At the r2SCAN and HSE06 level, Co(IO3)2 (P21) shows an elastic stiffness C46 of 0.2 GPa.
At the r2SCAN+rVV10 and r2SCAN level, Rb2S5 (P212121) shows an elastic stiffness C44 of 6.7 GPa, an elastic stiffness C55 of 7.0 GPa and an elastic stiffness C66 of 8.5 GPa.
At the r2SCAN level, CdO₂H₂ (Cm) shows an elastic stiffness C11 of 86.7 GPa, an elastic stiffness C12 of 54.6 GPa, an elastic stiffness C13 of 55.8 GPa, an elastic stiffness C22 of 93.7 GPa, an elastic stiffness C23 of 44.6 GPa and an elastic stiffness C33 of 85.7 GPa.
At the r2SCAN level, Li₂GeF₆ (P321) shows an elastic stiffness C11 of 100 GPa, an elastic stiffness C12 of 35.6 GPa, an elastic stiffness C13 of 27.5 GPa, an elastic stiffness C33 of 75.2 GPa, an elastic stiffness C44 of 24.6 GPa and an elastic stiffness C14 of 1.2 GPa.